First-principles data

[r2SCAN] monoclinic CFSr [C2/m]: effective electron mass at 4° to the a direction = 0.56 mₑ, conduction-band effective mass along b = 1.1 mₑ, me* (4° from c*) = 1.7 mₑ